Computed values

Task: estimate the CCSD(T)//ωB97X-D3(BJ) result for the gas-phase dissociative ionization e⁻ + InH3(PMe3) → InH3⁺ (as loosely held pieces) + PMe3 + 2 e⁻ (remark: not checked against measurements).
Answer: thermodynamic threshold (T = 0 K) 10.48 eV

Task: estimate the HSE06 (partly with r²SCAN force constants) + T-matrix and Boltzmann transport result for the B interstitial (B<sub>i</sub>) in 4H-carborundum (4H, q = +1, n<sub>def</sub> = 1×10²⁰ cm⁻³, without phonon-carrier scattering, isotropic average) (remark: the same calculation in r2SCAN missed its lab check on dopants that give free carriers; the defect's scattering is probably a little low; from a small supercell, whose images affect the defect strongly).
Answer: thermal conductivity (lattice part, 200 K) 539 W m-1 K-1, thermal conductivity (lattice part, 400 K) 197 W m-1 K-1 and thermal conductivity (lattice part, 600 K) 126 W m-1 K-1

Q: What does r²SCAN with semicore states give for an O atom (bonded to 1 In and 3 Zn at 1.96 to 2.13 Å) (the lower in coupling of 2 such) in amorphous indium zinc oxide with an atomic In:Zn ratio of 1:3 (pristine, quenched model 4) (remark: such values missed their lab check; a learned potential made the glass)?
A: The ¹⁷O quadrupole coupling constant (C_Q) is -3.61 MHz.

Task: estimate the HSE06-D3(BJ)//r²SCAN+rVV10 result for the reaction O-H* + RuO4 → O-RuO3(OH)* at a full inhibitor layer of trimethoxy(phenyl)silane (bound by SiPh(OMe)3 + H* → SiC8H11O2* + CH4O; 2.1 per nm²), less one molecule per cell, on a-SiO<sub>2</sub> slab with 4.1 surface OH per nm² (surface cell area 1.45 nm²) (remark: not checked against measurements; a lower path may exist; one patch of a glass that a learned potential made; the reference layer relaxed to a lower form; the slab has a lower form).
Answer: apparent barrier (transition state vs. separated reactants) 1.08 eV, transition-state energy relative to the adsorbed state 1.75 eV and shift of the transition-state energy by the inhibitor, inhibited less uninhibited surface, each at its best site 0.27 eV

Task: estimate the r²SCAN+rVV10 result for the band of the torsion of CH3 bonded to N (mixed with the skeletal bend at N bonded to two C, Hf and Ru; rock of CH3 bonded to N; the higher in wavenumber of 2 such; one mode per cell) at the reacting site after the step Hf(NMe2)4 → Hf(NMe2)3* + NMe2* on bare Ru(0001) (1.0 nm² cell) (remark: not checked against measurements; the product may have lower forms).
Answer: surface-normal component of the infrared intensity per cell 1.1 km/mol

Q: What does PBE0-D3(BJ)//ωB97X-D3(BJ) give for the gas-phase ion-pair formation e⁻ + TaF5(NCMe) → TaF5⁻ + MeCN⁺ + e⁻ (NCMe: acetonitrile) (remark: not checked against measurements)?
A: The thermodynamic threshold (T = 0 K) is 11.62 eV.

Q: What does PW6B95-D3(BJ)//ωB97X-D3(BJ) give for the reactant complex of the gas-phase reaction HfCpCl3 + Si(OCH3)(OSiH3)3 → Hf(CH3O)CpCl2 + SiCl(OSiH3)3 (singlet; second reactant: a molecular model of a methoxy group; surface modeled: silica) (remark: not checked against measurements)?
A: The relative enthalpy at 298 K (vs. separated reactants) is -82.2 kJ/mol.

Task: estimate the RPBE//r²SCAN+rVV10 result for the etch step *HfF3 + HF(g) → *HfF3-F + H (on 1 O) (HF splitting its H-F bond; once the site has reacted with 3 HF) on uncovered amorphous HfO<sub>2</sub> surface (1.19 nm² supercell) (remark: not checked against measurements; a higher saddle may lie on the way; a lower path may exist; one patch of a glass that a learned potential made; other bonds change too; the product isn't quite the equation's).
Answer: reverse activation barrier, E<sub>a</sub>,rev 0.45 eV

Q: What does r2SCAN give for H_i in a-In-Ga-O (In:Ga = 1:2) (q = +1, hydroxyl site: O coordinated by Ga (1.97 Å), In (2.21 Å), In (2.42 Å), next O 1.69 Å away from H) (remark: a learned potential made the glass; this method's wavenumbers just missed their lab check)?
A: The harmonic ν(O-H) is 3129 cm^-1, the r(O–H) is 0.995 Å and the Bader charge on H is 0.61 e.

Q: What does r²SCAN-D4/SMD//B3LYP-D4 give for the aqueous oxidation of the Si-Si bond of SiH2(OH)-SiH2PH2 (a cluster model of phosphorus-doped silicon) by peracetic acid (3 further explicit waters, etchant at 1 mol/L, multistep oxidation) (remark: this method missed its lab check; the change with temperature is unreliable)?
A: The log10 of the reaction rate per bond in 1/s from the Eyring equation at 80 °C with 1 M etchant is 2.4.

Task: estimate the DD-r²SCAN result for a Fe-on-Ga substitution (Fe<sub>Ga</sub>) in indium gallium zinc oxide (P2/m) (cation-ordered structure, total magnetic moment 4 μB for q = +1 and 5 μB for q = 0) (remark: such barriers missed their lab check, and real ones can be far lower).
Answer: classical thermal barrier for electron capture from the 1D configuration-coordinate model, starting charge state +1 0.72 eV, nonradiative electron capture barrier in the Marcus approximation, charge state +1 before capture 1.21 eV, classical hole capture barrier at charge 0 from the configuration coordinate diagram 0.00 eV and Marcus-theory energy barrier to hole capture, initial charge 0 0.01 eV

Q: What does rev-vdW-DF2 give for the band of the antisymmetric C-H stretch of CH3 bonded to N (the highest in wavenumber of 3 such; one mode per cell) at the reacting site after the step O-H* + Hf(NEtMe)4 → O-Hf(NEtMe)3* + HNEtMe on Ge(100)-(2×1), with one OH and one H on each dimer, and every OH on the same side of the row (1.3 nm² cell) (remark: the product may have lower forms)?
A: The ν̃_harm is 3016 cm^-1.